Calculated properties

[PBE] trigonal HfNbCN (P3m1) (remark: without LO-TO splitting): highest phonon wavenumber at q = 0 (without LO–TO splitting) = 704 cm-1